{"formula": "Ga2AlInAs3Sb", "sg": "Cm", "xc": "HSE06", "remark": "doubtful: it includes the strain energy of another functional's geometry", "energy relative to the composition-weighted average of Ga2Al2As3Sb and Ga2In2As3Sb in their Cmm2 forms [meV atom⁻¹]": 4.332}
{"formula": "monoclinic Ga4Al3InAs6Sb2", "sg": "Cm", "xc": "GGA-PBEsol", "energy relative to the composition-weighted average of Ga2Al2As3Sb and Ga2In2As3Sb in their Cmm2 forms [meV atom⁻¹]": 5.151}